According to DFT (r2SCAN), monoclinic F in C2/m has an effective mass of electrons of 1.82 mₑ.

According to DFT (r2SCAN), tetragonal lithium calcium ruthenium oxide (LiCa2RuO6) in I4/m (uniaxially strained by -0.8% along [110]) has a volume per atom of 11 Å3/atom.